DFT results

Ti7In4 (space group R-3m), +1% uniaxial strain along [0001]
functional: GGA-PBEsol
mean transverse normal strain: -0.222 %

CdSbTe2Cl (space group C2/m, monoclinic)
functional: SOGGA
hole effective mass (harmonic mean over directions): 0.603 mₑ